First-principles data

## Tl3PbCl5 [No. 19]
HSE06 results
calculated band gap: 4.07 eV